{"formula": "MoTaTiO6", "sg": "P-31c", "xc": "r²SCAN+U", "first-neighbor distance r(Ti–O) [angstrom]": 1.96, "first-neighbor distance r(Ta–O) [angstrom]": 1.98, "first-neighbor distance r(Mo–O) [angstrom]": 2.16}
{"formula": "AlCa2Ba", "sg": "P4/mmm", "xc": "DFT (r2SCAN)", "Drude plasma energy ħΩ_p [eV]": 3.26, "rms Fermi velocity ⟨v_F²⟩^(1/2) [×10⁵ m/s]": 4.83, "ρ0 × λ [×10⁻¹⁶ Ω m²]": 24.9, "min. plasma freq. [eV]": 1.07, "largest principal plasma frequency [eV]": 3.92, "resistivity × MFP along the best axis [×10⁻¹⁶ Ω m²]": 17.4}